DFT results

LAK predicts that LaRu₂Si₂ (space group #139) has an electronic density of states near the Fermi level (within about 0.4 eV) of 0.442 states/eV per atom. PBE gives W substituting for Ti (site 1 of 2) in TaTiNb2C2 (space group P3m1) (25% W) an electronic density of states near the Fermi level (within about 0.4 eV) of 0.523 states/eV per atom.